Formula & Space group & Case & Method & Remark & Vacuum work function [eV] \\
\hline
MgCu3Zn2 & - & (10-10) film, about 11 Å thick & r²SCAN & - & 4.3 \\
Pd3In2As & Cmc21 & (100) facet, t_film = 5.8 Å & PBEsol & doubtful: the cells may differ in a second way, such as a distortion that only some of them made, so their differences needn't come from the stated change & 4.5 \\
Ti4C3Bi & R-3m & (11-20) surface, 6.3 Å film & HSE06 & - & 3.6 \\
FeIrPt6 & I4/mmm & (100) facet, t_film = 3.9 Å & r²SCAN & - & 5.5 \\
Sc2CoAl4Ge2 & I4/mmm & (100) surface, 6.0 Å film & r²SCAN & - & 4.4 \\
CaAu2GaAl & - & thin film exposing the (100) face, thickness ~8 Å, Mg replacing the outermost Al atoms & HSE06 & - & 3.6 \\
Ag5Sn & Cmmm & (100) surface, 8.4 Å film & LDA & - & 4.6 \\
TaCu2Al & P4/mmm & (110) surface, 10.1 Å film & optB88-vdW & - & 4.3 \\
Ta2W9Mo & - & (10-10) film, about 8 Å thick ({211} on the underlying cubic axes), with Re for the outermost W & PBEsol & - & 4.5 \\
SmScSi & I4/mmm & (100) facet, t_film = 4.2 Å & PBEsol & - & 2.8 \\
Fe4Co3PtNi2 & Amm2 & (010) facet, t_film = 5.4 Å & HSE06 & - & 4.3 \\
Ag8In3 & C2/m & (110) facet, t_film = 3.7 Å & HISS & - & 4.1 \\
CoPd3 & R-3m & (11-20) facet, t_film = 8.1 Å & GAM & - & 4.5 \\
Pt8Ni & I4/mmm & (100) facet, t_film = 4.1 Å & PBEsol & - & 5.3 \\
ZrTi2SnSe8 & C2/m & two-dimensional crystal, 2-layer stack & MGGAC & - & 6.3 \\
TaPt5 & - & thin film exposing the (110) face, film thickness ~14 Å, {311}-oriented with respect to the parent cubic axes, Pd in place of the outermost Pt & vdW-DF-C09 & - & 4.9 \\
TaNbWSi6 & Fmm2 & (110) surface, 8.0 Å film & r²SCAN+D3(BJ)-ATM & - & 4.8 \\
YScPd4Sn2 & R-3m & (11-20) facet, t_film = 11.6 Å & HSE06 & - & 3.7 \\
Fe7Co2 & P-3m1 & (10-10) facet, t_film = 3.4 Å & PBEsol & - & 4.4 \\
CoNiInSb & P21 & (001) facet, t_film = 15.3 Å & HSE06 & - & 4.1 \\
Y3PS2 & P-3m1 & (11-20) surface, 7.8 Å film & PBEsol & - & 3.1 \\
Sr6MgAg & - & thin film exposing the (100) face, ~9 Å thick ({110} of the parent tetragonal lattice), outermost Mg replaced by In & PBEsol & - & 2.8 \\
TiV4Cr & C2/m & (010) facet, t_film = 4.1 Å & r²SCAN & - & 4.4 \\
AgCuF3 & Pnma & (100) facet, t_film = 11.1 Å & PBEsol & - & 6.4 \\